Crystal; Space group; Method; L*; a* coordinate in CIELAB color space; CIE 1976 b* coordinate; Chroma (C*ab)
FeB-type ThSi; -; r2SCAN; 80; 0.00; 7; 7
La₂Al₃Ge; No. 166; r2SCAN; 81; 0.00; -1; 1
Ca₂CuAg; No. 38; r2SCAN; 87; -3; 7; 8
MnCrS₄; No. 10; r²SCAN+rVV10; 65; 0.00; -6; 6
HfTiSbP; No. 164; r2SCAN; 73; 3; 0.00; 3
Mn₂Co₂Pd₂GaAl; No. 115; r2SCAN; 78; -5; 10; 11
AuRh2Se4; Fd-3m; r2SCAN; 73; -2; -4; 4
La₂PdAgZn₄; No. 38; r2SCAN; 81; -4; 6; 7